| formula | space group | system | functional | remark | result |
|---|---|---|---|---|---|
| the aqueous oxidation of the Si-C bond of Si(OH)F2-CH2SiH3 (a cluster model of SiC or SiCO) by H2O2 with F⁻ | - | 3 further explicit waters, etchant at 1 mol/L, its parts already together, multistep oxidation | ωB97M-V/SMD//B3LYP-D4 | this method missed its lab check | electronic energy of the reactant complex relative to the separated reactants -42.0 kJ/mol; electronic energy of the first transition state relative to the separated reactants (Si-F forms) -37.3 kJ/mol; electronic energy of the first intermediate relative to the separated reactants (adduct) -68.1 kJ/mol; electronic energy of the second transition state relative to the separated reactants (Si-O forms and 3 H transfers) 18.1 kJ/mol; electronic energy of the second intermediate relative to the separated reactants (adduct) -35.4 kJ/mol; electronic energy of the product complex relative to the separated reactants -393.3 kJ/mol |
| the reaction Ru(dmbd)(CO)3* → Ru(dmbd)(CO)2* + CO* on Ru(10-15) precovered with 5.9 NH per nm² | - | 1.69 nm² cell, dmbd: 2,3-dimethylbutadiene | harmonic transition-state theory on rev-vdW-DF2 | this method missed its lab check on clean surfaces' barriers; the layer rearranges into a higher form than its reference, and a lower one may exist; an adsorbed state may be short-lived; the barrier may be far too high, as the path may not begin at the reactant's lowest pose; the search may have missed a lower arrangement of the layer; the barrier may be far too high, as the top wasn't joined to the reactant; no saddle, as the path falls straight to the products; may be too fast, as any rise to the separated fragments isn't counted | log10 of the forward rate constant in s⁻¹ (200 °C) 7.7; log10 of the forward rate constant in s⁻¹ (300 °C) 8.8; log10 of the forward rate constant in s⁻¹ (400 °C) 9.5 |
| CH4* on Al/Co-terminated CoAl(110) precovered with 7.7 CH3/nm² | - | 0.91 nm² cell | rev-vdW-DF2 | - | C-H bond length within the adsorbate 1.10 Å |
| gaseous Mn(OH)2 | - | name: dihydroxomanganese | binary-encounter-Bethe (BEB) theory on G0W0 levels//ωB97X-D3(BJ) | not checked against measurements | total electron-impact ionization cross section at 70 eV 7.92 Å²; total electron-impact ionization cross section at 100 eV 8.13 Å²; total electron-impact ionization cross section at 200 eV 7.12 Å²; total electron-impact ionization cross section at 500 eV 4.59 Å²; total electron-impact ionization cross section at 1000 eV 2.90 Å² |
| S-covered Rh(111) at a coverage of 1.3 S atoms/nm², starting from the clean surface | - | reaction H2S(g) → S(surface) + H2(g), 0.75 nm² cell | RPBE//r2SCAN+rVV10 | r2SCAN+rVV10 missed its lab check; r2SCAN+rVV10's magnetism here may be an artefact | mean reaction energy (from zero up to this coverage) -1.84 eV |
| rutile GeO2 | - | Sb at the Ge position complexed with Al at the Ge position, in its lowest form at each charge | DD-r2SCAN | not checked against measurements | relaxation volume (charge 0) 5.6 Å³; slope of the formation energy with tensile biaxial strain in the (001) plane (charge 0) -105 meV/%; slope of the formation energy with tensile strain under uniaxial stress along [100] (charge 0) -27 meV/% |
| Al3Ir | #194 | freestanding 1.07 nm thick membrane with (11-20) surface orientation, made, 5 atomic layers, 300 K, current along [0001] | RPBE on rescaled r2SCAN geometries | not checked against measurements | ballistic conductance per width 3.45 G₀/nm; ballistic conductance per cross-sectional area 0.247 ×10¹⁵ S/m²; ratio to the bulk's ballistic conductance per area 0.656; ratio to the bulk's conductivity (at the same constant relaxation time) 0.503 |
| single Rh adatom at a densely packed step edge of Nb(110) | - | - | RPBE | the same calculation in r2SCAN+rVV10 missed its lab check on metal adatoms; the slab's magnetism may be an artefact | adsorption energy at the step's foot, from the free atom (negative if bound) -6.056 eV |
| clean Pt(111) | - | ordered monolayer of the phosphonic acid C18H39O3P (R-PO(OH)2 → RPO3H* + ½ H2, R = octadecyl), 4.28 molecules per nm², 2 per cell | r2SCAN+rVV10 on rev-vdW-DF2 geometries | not checked against measurements | reaction energy per molecule (from the uncoated surface and the gas, negative if favourable) -2.38 eV; work function of the uncoated surface 5.84 eV |
| wurtzite Zn0.67Mg0.33O with Ga on 4.17% of the cation sites and compensating vacancies on 2.08% of the cation sites | - | stress-free, one quasi-random Zn29Mg16Ga2O48 cell, single domain | r2SCAN+rVV10 | this method missed its lab check | piezoelectric constant d33 17.4 pm/V; piezoelectric constant d31 -7.8 pm/V; piezoelectric constant d15 -11.1 pm/V; piezoelectric constant d33,f of a clamped film (along c) 8.50 pm/V |
| alpha-quartz O2Si | - | N at the O position complexed with Ge at the Si position, in its lowest form at each charge | DFT (r2SCAN) | the supercell may bias an open shell's anisotropy; not checked against measurements | lowest principal value of the elastic dipole (positive if it expands the crystal) (charge +1, Fermi level at the valence band top) -0.8 eV; middle principal value of the elastic dipole (positive if it expands the crystal) (charge +1, Fermi level at the valence band top) 1.7 eV; highest principal value of the elastic dipole (positive if it expands the crystal) (charge +1, Fermi level at the valence band top) 2.5 eV |
| polar orthorhombic (Pca21) HfO2 with Y on 12.5% of the cation sites and W on 6.25% of the cation sites | - | stress-free, one quasi-random Hf26Y4W2O64 cell, uniform polarization reversal with the polar and spacer layers swapping roles | HSE06 on r2SCAN+rVV10 geometries | not checked against measurements; may be too low, as this method's own top may lie elsewhere; another path to the same state is lower | switching barrier 25.9 meV per formula unit |
| WO(CH3O)3Cl + CH3OH → WO(CH3O)4 + HCl (gas-phase protonolysis) | - | - | ωB97M-V//ωB97X-D3(BJ) | this method missed its lab check on activation energies; the saddle lies below the separated products | activation enthalpy at 298 K (from separated reactants, singlet path) -4.2 kJ/mol |
| surface reaction Al(CH3CH(CH2)CH3)2(ads) + RuF5(ads) → Al(CH3CH(CH2)CH3)2F(ads) + RuF4(ads) on Al/Ru-terminated RuAl(110) | - | - | harmonic transition-state theory on RPBE//rev-vdW-DF2 | a lower minimum lies just before the saddle | log10 of the forward rate constant in s⁻¹ (200 °C, per site at unit coverages) 10.6; log10 of the forward rate constant in s⁻¹ (300 °C, per site at unit coverages) 11.0; log10 of the forward rate constant in s⁻¹ (400 °C, per site at unit coverages) 11.3 |
| m-O2Zr | - | Ag at the Zr position, net spin 1 μB at charge -2 and 0 μB at charge -3 | DD-r2SCAN | such values missed their lab check | emission width at 0 K (electron capture at charge -2) 0.48 eV |
| amorphous In-Ga-Zn oxide (In:Ga:Zn = 5:1:6) | - | 10 O atoms (those within 4 Å of the defect) at an O vacancy holding one H (charge +1; as H on metal; the missing O was bonded to 2 In and 1 Ga; nearest metals Ga at 1.8 Å, In at 2.5 Å, In at 2.5 Å, Zn at 3.2 Å and In at 3.6 Å) | DFT (r2SCAN) | not checked against measurements; a learned potential made the glass; without the cell's charged background, about 0.2 eV higher per unit of positive charge | mean initial-state O 1s binding-energy shift (relative to the same atoms without the defect) 0.09 eV |